When hexagonal Al₄SiC₄ (+0.75% biaxial strain in the (0001) plane) is calculated with HSE (remark: without LO-TO splitting), the highest-frequency Γ mode without LO–TO splitting is 930 1/cm.
When Hf2ZnN (R-3m) (+1.2% biaxial strain in the (0001) plane) is calculated with r²SCAN (remark: without LO-TO splitting), the highest-frequency Γ mode without LO–TO splitting is 515 1/cm.